[harmonic transition-state theory on optB88-vdW//rev-vdW-DF2] decomposition of *RhCl(CO)2 to *RhCl(CO) and *CO on C2H5-modified Rh(111) (C2H5 coverage 5.0 nm⁻²), 1.01 nm² cell (remark: the same calculation in rev-vdW-DF2 missed its lab check on clean surfaces' barriers; the layer rearranges into a higher form than its reference, and a lower one may exist; the saddle has no imaginary mode on a rigid slab; may be too fast, as any rise to the separated fragments isn't counted): log10 of the forward rate constant in s⁻¹ at 200 °C = 11.9, log10 of the forward rate constant in s⁻¹ at 300 °C = 12.0, log10 of the forward rate constant in s⁻¹ at 400 °C = 12.0
[harmonic transition-state theory on rev-vdW-DF2] the reaction HCOOH* → HCOO* + H* on Mo(321) precovered with 1.2 PhEt per nm², 1.67 nm² cell, PhEt: ethylbenzene (remark: this method missed its lab check on clean surfaces' barriers): log10 of the forward rate constant in s⁻¹ at 200 °C = 9.5, log10 of the forward rate constant in s⁻¹ at 300 °C = 10.1, log10 of the forward rate constant in s⁻¹ at 400 °C = 10.5, 300 °C reverse rate constant per site at unit coverages, log10(k/s⁻¹) = -3.0